We ran HSE06 ΔSCF on r2SCAN geometries on the point defect V_Be in wurtzite BeO (charge -2, atom: Be with 4 O at 1.55 to 1.69 Å, 2.6 Å from the defect) (remark: such values missed their lab check, which had only other elements) and found that its change in beryllium 1s binding energy from its perfect-crystal value is -1.60 eV.